Simulation summary

compound; symmetry; theory; result
ScPd3Ga3; R-3; DFT (r2SCAN); "EFG tensor eigenvalue Vzz for Sc 1.63 ×10²¹ V/m²; asymmetry parameter of the electric field gradient at Sc 0.00; Sc quadrupolar coupling constant CQ (absolute value) 8.69 MHz; highest ν_NQR(Sc) 1.86 MHz; EFG tensor eigenvalue Vzz for Pd 5.26 ×10²¹ V/m²; asymmetry parameter of the electric field gradient at Pd 0.27"
Ti10CoSnSb4; I422; DFT (r2SCAN); "EFG tensor eigenvalue Vzz for Sb 12.9 ×10²¹ V/m²; asymmetry parameter of the electric field gradient at Sb 0.70; Sb quadrupolar coupling constant CQ (absolute value) 170 MHz; highest ν_NQR(Sb) 47.3 MHz"
Sc3Mg2Cu; P4/mmm; DFT (r2SCAN); "EFG tensor eigenvalue Vzz for Mg -0.77 ×10²¹ V/m²; asymmetry parameter of the electric field gradient at Mg 0.00; Mg quadrupolar coupling constant CQ (absolute value) 3.69 MHz; highest ν_NQR(Mg) 1.11 MHz; EFG tensor eigenvalue Vzz for Cu 0.50 ×10²¹ V/m²; asymmetry parameter of the electric field gradient at Cu 0.00"
Cs2KUCl6; Fm-3m; r2SCAN+U; "EFG tensor eigenvalue Vzz for Cs 0.00 ×10²¹ V/m²; EFG tensor eigenvalue Vzz for K 0.00 ×10²¹ V/m²; EFG tensor eigenvalue Vzz for U 0.00 ×10²¹ V/m²; EFG tensor eigenvalue Vzz for Cl 1.44 ×10²¹ V/m²; asymmetry parameter of the electric field gradient at Cl 0.00; Cl quadrupolar coupling constant CQ (absolute value) 2.85 MHz"
NiIr3; C2/m; DFT (r2SCAN); "EFG tensor eigenvalue Vzz for Ni -0.78 ×10²¹ V/m²; asymmetry parameter of the electric field gradient at Ni 0.70; Ni quadrupolar coupling constant CQ (absolute value) 3.05 MHz; highest ν_NQR(Ni) 1.64 MHz"
Sc4MgRh5; P4/mmm; DFT (r2SCAN); "EFG tensor eigenvalue Vzz for Mg -0.07 ×10²¹ V/m²; asymmetry parameter of the electric field gradient at Mg 0.00; Mg quadrupolar coupling constant CQ (absolute value) 0.336 MHz; highest ν_NQR(Mg) 0.101 MHz"
Cs3Sm3ZrS8; R-3m; r2SCAN+rVV10; "EFG tensor eigenvalue Vzz for Cs -15.7 ×10²¹ V/m²; asymmetry parameter of the electric field gradient at Cs 0.33; Cs quadrupolar coupling constant CQ (absolute value) 1.30 MHz; highest ν_NQR(Cs) 0.276 MHz; EFG tensor eigenvalue Vzz for Zr 1.11 ×10²¹ V/m²; asymmetry parameter of the electric field gradient at Zr 0.00"
ZrPd6Pt5; Immm; DFT (r2SCAN); "EFG tensor eigenvalue Vzz for Zr 3.13 ×10²¹ V/m²; asymmetry parameter of the electric field gradient at Zr 0.43; Zr quadrupolar coupling constant CQ (absolute value) 13.3 MHz; highest ν_NQR(Zr) 3.87 MHz"
Cu3ZnFe4O12; Im-3; r2SCAN+U; "EFG tensor eigenvalue Vzz for Cu -12.5 ×10²¹ V/m²; asymmetry parameter of the electric field gradient at Cu 0.25; Cu quadrupolar coupling constant CQ (absolute value) 66.7 MHz; highest ν_NQR(Cu) 33.7 MHz; EFG tensor eigenvalue Vzz for Zn -1.21 ×10²¹ V/m²; asymmetry parameter of the electric field gradient at Zn 0.00"
BaSr2Si3O9; P-1; DFT (r2SCAN); "EFG tensor eigenvalue Vzz for Ba 18.7 ×10²¹ V/m²; asymmetry parameter of the electric field gradient at Ba 0.57; Ba quadrupolar coupling constant CQ (absolute value) 107 MHz; highest ν_NQR(Ba) 56.1 MHz"
cubic perovskite strontium nickelate; -; r2SCAN+U; "EFG tensor eigenvalue Vzz for Sr 0.01 ×10²¹ V/m²; EFG tensor eigenvalue Vzz for O 14.7 ×10²¹ V/m²; asymmetry parameter of the electric field gradient at O 0.00; O quadrupolar coupling constant CQ (absolute value) 9.10 MHz; highest ν_NQR(O) 2.73 MHz"
BaMn2Ti2O7; Imm2; r2SCAN+U; "EFG tensor eigenvalue Vzz for Ba -5.65 ×10²¹ V/m²; asymmetry parameter of the electric field gradient at Ba 0.56; Ba quadrupolar coupling constant CQ (absolute value) 32.2 MHz; highest ν_NQR(Ba) 16.9 MHz; EFG tensor eigenvalue Vzz for Mn -2.95 ×10²¹ V/m²; asymmetry parameter of the electric field gradient at Mn 0.67"
MnRhPd6; C2/m; DFT (r2SCAN); "EFG tensor eigenvalue Vzz for Mn -0.46 ×10²¹ V/m²; asymmetry parameter of the electric field gradient at Mn 0.09; Mn quadrupolar coupling constant CQ (absolute value) 3.70 MHz; highest ν_NQR(Mn) 1.11 MHz; EFG tensor eigenvalue Vzz for Rh -0.70 ×10²¹ V/m²; asymmetry parameter of the electric field gradient at Rh 0.10"
K2AuInI6; R3; r2SCAN+rVV10; "EFG tensor eigenvalue Vzz for In 3.21 ×10²¹ V/m²; asymmetry parameter of the electric field gradient at In 0.00; In quadrupolar coupling constant CQ (absolute value) 59.9 MHz; highest ν_NQR(In) 9.99 MHz"
Cs2PbZnO4; I-4; DFT (r2SCAN); "EFG tensor eigenvalue Vzz for Pb 8.82 ×10²¹ V/m²; asymmetry parameter of the electric field gradient at Pb 0.00; EFG tensor eigenvalue Vzz for Zn 3.19 ×10²¹ V/m²; asymmetry parameter of the electric field gradient at Zn 0.00; Zn quadrupolar coupling constant CQ (absolute value) 9.40 MHz; highest ν_NQR(Zn) 2.82 MHz"
Y2ScZrN4; P2/m; DFT (r2SCAN); "EFG tensor eigenvalue Vzz for Sc 0.51 ×10²¹ V/m²; asymmetry parameter of the electric field gradient at Sc 0.29; Sc quadrupolar coupling constant CQ (absolute value) 2.74 MHz; highest ν_NQR(Sc) 0.582 MHz; EFG tensor eigenvalue Vzz for Zr 1.57 ×10²¹ V/m²; asymmetry parameter of the electric field gradient at Zr 0.99"
Y3MgRh2; P4/mmm; DFT (r2SCAN); "EFG tensor eigenvalue Vzz for Mg 0.53 ×10²¹ V/m²; asymmetry parameter of the electric field gradient at Mg 0.00; Mg quadrupolar coupling constant CQ (absolute value) 2.54 MHz; highest ν_NQR(Mg) 0.763 MHz; EFG tensor eigenvalue Vzz for Rh -1.43 ×10²¹ V/m²; asymmetry parameter of the electric field gradient at Rh 0.00"
AcMoN3; C2/c; DFT (r2SCAN); "EFG tensor eigenvalue Vzz for Mo 5.84 ×10²¹ V/m²; asymmetry parameter of the electric field gradient at Mo 0.79; Mo quadrupolar coupling constant CQ (absolute value) 3.10 MHz; highest ν_NQR(Mo) 0.850 MHz"
elemental rubidium; Fddd; DFT (r2SCAN); "EFG tensor eigenvalue Vzz for Rb -0.52 ×10²¹ V/m²; asymmetry parameter of the electric field gradient at Rb 1; Rb quadrupolar coupling constant CQ (absolute value) 1.67 MHz; highest ν_NQR(Rb) 0.962 MHz"
Mo4Cr; I4/m; DFT (r2SCAN); "EFG tensor eigenvalue Vzz for Mo 1.26 ×10²¹ V/m²; asymmetry parameter of the electric field gradient at Mo 0.21; Mo quadrupolar coupling constant CQ (absolute value) 0.671 MHz; highest ν_NQR(Mo) 0.199 MHz; EFG tensor eigenvalue Vzz for Cr 1.53 ×10²¹ V/m²; asymmetry parameter of the electric field gradient at Cr 0.00"
Nb2CS2; R-3m; r2SCAN+rVV10; "EFG tensor eigenvalue Vzz for S -2.51 ×10²¹ V/m²; asymmetry parameter of the electric field gradient at S 0.00; S quadrupolar coupling constant CQ (absolute value) 4.20 MHz; highest ν_NQR(S) 2.10 MHz"
InGeTaO6; P-31c; DFT (r2SCAN); "EFG tensor eigenvalue Vzz for In -0.23 ×10²¹ V/m²; asymmetry parameter of the electric field gradient at In 0.00; In quadrupolar coupling constant CQ (absolute value) 4.29 MHz; highest ν_NQR(In) 0.715 MHz; EFG tensor eigenvalue Vzz for Ge 0.44 ×10²¹ V/m²; asymmetry parameter of the electric field gradient at Ge 0.00"
Cs3InI4; Cmmm; r2SCAN+rVV10; "EFG tensor eigenvalue Vzz for In 0.76 ×10²¹ V/m²; asymmetry parameter of the electric field gradient at In 0.47; In quadrupolar coupling constant CQ (absolute value) 14.3 MHz; highest ν_NQR(In) 2.34 MHz"
Y8SiTe3S3; R-3m; r2SCAN+rVV10; "EFG tensor eigenvalue Vzz for Si 0.20 ×10²¹ V/m²; asymmetry parameter of the electric field gradient at Si 0.00; EFG tensor eigenvalue Vzz for Te -6.51 ×10²¹ V/m²; asymmetry parameter of the electric field gradient at Te 0.74; EFG tensor eigenvalue Vzz for S -0.75 ×10²¹ V/m²; asymmetry parameter of the electric field gradient at S 0.95"